{"compound": "reaction Ni(iPr-amd)2* + H* → Ni(iPr-amd)* + HiPr-amd* on Al-terminated Ni2Al3(10-11)", "system": "HiPr-amd: N,N'-diisopropylacetamidine, iPr-amd: N,N'-diisopropylacetamidinate", "method": "rev-vdW-DF2", "remark": "the barrier may be far too high, as the path may not begin at the reactant's lowest pose", "Ni-N distance in the transition state (breaking bond) [Å]": 2.94, "N-H distance in the transition state (forming bond) [Å]": 1.52, "magnitude of the transition state's imaginary frequency (rigid slab) [cm-1]": 884, "net Bader charge on the adsorbate in the transition state [e]": -3.11, "zero-point correction to the forward barrier [eV]": -0.06}